Calculated properties

| compound | symmetry | case | method | remark | result |
|---|---|---|---|---|---|
| hydroxylated m-ZrO2(-111) with 4.5 bridging OH/nm² | - | reaction O-H* + Hf(NMe2)4 → O-Hf(NMe2)3* + HNMe2 (Hf(NMe2)4 = tetrakis(dimethylamido)hafnium) at a full inhibitor layer of butanethiol (bound by BuSH + OH* → C4H9S* + H2O; 3.0 per nm²), less one molecule per cell,, 1.33 nm² supercell, gas pressure 10 Pa | transition-state theory on ωB97M-V//r2SCAN+rVV10 | not checked against measurements; an unconfirmed saddle; with estimated vibrations | Arrhenius activation energy of the reaction from the adsorbed state (250 °C) 0.58 eV; log10 of the rate constant of the reaction from the adsorbed state in s⁻¹ (250 °C) 7.5; log10 of the reverse rate constant in s⁻¹ (250 °C) 9.3; log10 of the reaction probability per collision (250 °C) -1.2 |
| Ti in place of one Ni atom 0.3 Å below the Ni/Si-terminated NiSi(111) surface | - | axes b < a < c, Ti relaxes off the site | BEEF-vdW on rescaled rev-vdW-DF2 geometries | the same calculation in rev-vdW-DF2 missed its lab check on pure metals | substitution energy (Ti taken from solid Ti, Ni returned to ferromagnetic solid Ni) 0.18 eV; segregation energy (from the like site 4.0 Å deep, negative if this site is favored) -0.87 eV |
| alpha-quartz germania | P3121, trigonal | interstitial Zn atom (Zn_i) | r2SCAN with HSE06 band edges | a further charge may be stable; a lower state may be missing | highest stable charge 2 e; lowest stable charge 0.00 e |
| gas-phase dissociative ionization e⁻ + Ru(NMe2)3 → Ru(NMe2)2 + NMe2⁺ + 2 e⁻ | - | - | r2SCAN-D4//ωB97X-D3(BJ) | not checked against measurements; a ground state's spin is unsure; the ion is taken intact, though it has a lower isomer | thermochemical threshold energy at 0 K 11.57 eV |
| Ni(CH2CHCH2)Cp adsorbed on Al/Ni-terminated NiAl(110) | - | - | detailed balance with unit sticking on rev-vdW-DF2 | this method missed its lab check on binding energies | log10 of the desorption rate constant in s⁻¹ (200 °C) 10.8; log10 of the desorption rate constant in s⁻¹ (300 °C) 11.7; log10 of the desorption rate constant in s⁻¹ (400 °C) 12.4 |
| reaction Ir(C2H4)2(acac)(g) + 0.05072 (CH3)3CNH2(g) → Ir(s) + 19/23 Hacac(g) + 0.2246 CH3CCH(g) + 2 C2H4(g) + 0.05072 HCN(g) + 8/23 CO(g) | - | Hacac: acetylacetone (enol), acac: acetylacetonate | ωB97M-V with measured sublimation enthalpies | this method missed its lab check | reaction enthalpy at 298 K 0.38 eV |
| gas-phase dissociative ionization e⁻ + TiMeF3 → TiMeF2⁺ + F + 2 e⁻ | - | - | B2GP-PLYP-D3(BJ)//ωB97X-D3(BJ) | not checked against measurements | thermochemical threshold energy at 0 K 14.39 eV |
| clean Pt(111) | - | reaction Hacac → C5H7O2* + H* (by C-H scission, with further changes of bonds; Hacac = acetylacetone (enol)), 1.07 nm² supercell | RPBE//r2SCAN+rVV10 | r2SCAN+rVV10 missed its lab check on barriers; its electronic state is in doubt | activation barrier (from the adsorbed state) 0.82 eV; transition-state energy (relative to the separated reactants) 1.38 eV |
| isolated neutral C–Na atom pair | - | most stable electronic state found, E = 0 for the dissociated atoms | scalar-relativistic ωB97M-V | not checked against measurements | interaction energy (0.07 Å apart) 8667.8 eV; interaction energy (0.1 Å apart) 5173.3 eV; interaction energy (0.125 Å apart) 3633.6 eV; interaction energy (0.15 Å apart) 2671.5 eV; interaction energy (0.2 Å apart) 1600.0 eV; interaction energy (0.25 Å apart) 1063.1 eV |
| β-Si3N4(0001) with respective NH2 and NH surface densities of 6.0 and 6.0 nm⁻² | - | reaction N-H* + SiH2(NEt2)2 → N-SiH(NEt2)2* + H2 (first ligand exchange), 1.50 nm² supercell | r2SCAN+rVV10 | - | highest occupied level of the slab (after the step, with any gaseous product gone, relative to vacuum) -4.32 eV; lowest unoccupied level of the slab (after the step, with any gaseous product gone, relative to vacuum) -0.58 eV; change in the cell's outward dipole (after the step, with any gaseous product gone, from the surface before the step) -0.07 e Å |
| SiO2 on Si0.5Ge0.5(001) biaxially strained to the Si lattice constant | - | Si atom (bonded to 1 N at 1.63 Å, 2 O at 1.65 to 1.67 Å and 1 Si at 2.29 Å; bonded to the added N; 0.2 Å into the Si0.5Ge0.5 from the interface) at an O vacancy with added N (charge -1; 0.1 Å into the Si0.5Ge0.5 from the interface) in a stack | PBEsol ΔSCF on HSE06 geometries | atoms' shifts narrowly missed their lab check; one small model of the interface; the alloy is an ordered stand-in; includes a wider rearrangement of the stack; atoms move off their sites; the frozen core made Si's shifts 12% too large in test molecules | core-level Si 2p binding-energy shift (relative to the mean line inside the Si0.5Ge0.5 without the defect) 0.91 eV; initial-state part of the Si 2p shift (relative to the mean line inside the Si0.5Ge0.5 without the defect) -0.13 eV; final-state (screening) part of the Si 2p shift (relative to the mean line inside the Si0.5Ge0.5 without the defect) 1.04 eV |
| unsupported 6-cation-layer HfO2 (101) slab cleaved from the tetragonal P42/nmc phase | - | indexed on a 3.6 × 3.6 × 5.2 Å cell, bare, doped with 1 La for Hf and 1 interstitial H per 45 Å² cell, dopants in the second cation layer | PBEsol on r2SCAN+rVV10 geometries | the same calculation in r2SCAN+rVV10 missed its lab check; the doped film is only metastable; the doped film is only metastable with the dopants in the middle | segregation energy from the film's middle (negative if favorable) -0.831 eV per La |
| amorphous In-Ga-Zn oxide (In:Ga:Zn = 4:2:3) | - | O atom (bonded to 1 In and 2 Ga; 3.59 Å from the defect) at an O vacancy (charge 0; the missing O was bonded to 3 In; nearest metals In at 1.6 Å, In at 2.0 Å, In at 2.2 Å, Ga at 3.0 Å and Zn at 3.2 Å) | r²SCAN | such values missed their lab check; a learned potential made the glass | quadrupole coupling C_Q of ¹⁷O 5.23 MHz; field-gradient asymmetry η 0.26 |
| amorphous In-Ga-Zn oxide (In:Ga:Zn = 1:3:6) | - | O atom (of a hydroxyl; neighbours Zn at 1.98 Å (which has 5 O), Ga at 2.02 Å (5 O); H at 0.964 Å; 0.96 Å from the defect) at interstitial H (charge -1; as a hydroxyl; nearest metals Zn at 2.5 Å, Ga at 2.5 Å, In at 2.6 Å, Zn at 2.6 Å and Zn at 2.9 Å) | r²SCAN | such values missed their lab check; a learned potential made the glass; metals trap two of the electrons, and in HSE06 such forms are almost never as stable as charge +1; includes a lasting rearrangement of the glass; the sign means little, as η is near 1 | quadrupole coupling C_Q of ¹⁷O -6.92 MHz; field-gradient asymmetry η 0.99 |
| one Hf atom on free-standing monolayer 1T-PtS2 with one S vacancy in the upper face | - | at its deepest site | r2SCAN+rVV10 | a lower state that displaces an atom of the sheet isn't counted; a site away from the opening is lower | height above the sheet's mid-plane 0.26 Å; Bader charge of Hf 2.09 e; Hirshfeld moment of Hf 0.00 μB; net spin moment 0 μB; shortest Hf-Pt distance 2.43 Å; shortest Hf-S distance 2.52 Å |
| SiCl3CH3/Cu(111) adsorption system | - | - | optB88-vdW//rev-vdW-DF2 | the same calculation in rev-vdW-DF2 missed its lab check | adsorption energy (negative if bound) -0.53 eV; formation energy (against CH4(g), SiH4(g), HCl(g) and H2(g)) -2.99 eV |